Crystal & System & Functional & Remark & Result \\
\hline
CH$_3$N* → CH$_3$* + N* on Mo(321) & - & rev-vdW-DF2 & this method missed its lab check & activation energy (E$_a$) relative to the adsorbed reactant state 1.47 eV \\
HCl* dissociation to Cl* and H* on the Cu(111) surface & - & rev-vdW-DF2 & this method missed its lab check & activation energy (E$_a$) relative to the adsorbed reactant state 0.21 eV; transition-state energy referenced to the vapor-phase reactant 0.02 eV \\
reaction Ir(MeCp)(cod)* → Ir(cyclo[CCH2CH2CHCHCH2CH2CH])(MeCp)* + H* on Ir(111) precovered with 5.6 NH per nm² & 1.61 nm² cell, cod: 1,5-cyclooctadiene & rev-vdW-DF2 & this method missed its lab check on clean surfaces' barriers; the layer has a lower arrangement that the search missed; the search may have missed a lower arrangement of the layer & activation energy (E$_a$) relative to the adsorbed reactant state 1.15 eV \\
dissociation of surface-bound cyclo[CH(SiCl$_2$)CHCHCHCH] into cyclo[CH(SiCl)CHCHCHCH]* and Cl* on TaSi$_2$(10$\bar{1}$2) terminated by Si & - & RPBE//rev-vdW-DF2 & - & activation energy (E$_a$) relative to the adsorbed reactant state 0.41 eV \\
the reaction CH3CHNHCH3* → CH3CNHCH3* + H* on Rh(111) & - & rev-vdW-DF2 & this method missed its lab check & activation energy (E$_a$) relative to the adsorbed reactant state 0.47 eV \\
surface decomposition of CH$_3$CH$_2$CH$_2$* to CH$_3$CH$_2$CH* + H* on the Si termination of TiSi$_2$(111) in the C54 phase & - & r²SCAN+rVV10//rev-vdW-DF2 & the same calculation in rev-vdW-DF2 missed its lab check & activation energy (E$_a$) relative to the adsorbed reactant state 0.92 eV \\
*HCN → *CH + *N on theta-CuAl$_2$(001) (Al-terminated) & - & r²SCAN+rVV10//rev-vdW-DF2 & the same calculation in rev-vdW-DF2 missed its lab check; the surface itself rearranges & activation energy (E$_a$) relative to the adsorbed reactant state 0.95 eV \\
Ti(C$_2$H$_4$)F$_3$* → TiF$_3$* + C$_2$H$_4$* on Al-terminated Al$_3$Ti(110) & - & optB88-vdW//rev-vdW-DF2 & the same calculation in rev-vdW-DF2 missed its lab check & activation energy (E$_a$) relative to the adsorbed reactant state 0.82 eV \\
the reaction CH3NCH2* → CH3NCH* + H* on Ni-terminated δ-Ni2Si(100) (axes b < a < c) & - & rev-vdW-DF2 & this method missed its lab check & activation energy (E$_a$) relative to the adsorbed reactant state 0.39 eV; transition-state energy referenced to the vapor-phase reactant -1.10 eV \\
dissociation of adsorbed HN(CH$_3$)$_2$ into N(CH$_3$)$_2$* and H* on Al-terminated RuAl(100) & - & RPBE//rev-vdW-DF2 & - & activation energy (E$_a$) relative to the adsorbed reactant state 1.08 eV; transition-state energy referenced to the vapor-phase reactant 0.61 eV \\
splitting of SiBr$_2$N(CH$_3$)$_2$* into N(CH$_3$)$_2$* and SiBr$_2$* on the tetragonal MoSi$_2$(112) surface with silicon as the outermost layer & - & RPBE//rev-vdW-DF2 & - & activation energy (E$_a$) relative to the adsorbed reactant state 0.17 eV \\
the reaction SiCH3* → CH3* + Si* on Ni/Si-terminated NiSi(111) & - & r²SCAN+rVV10//rev-vdW-DF2 & the same calculation in rev-vdW-DF2 missed its lab check & activation energy (E$_a$) relative to the adsorbed reactant state 1.14 eV \\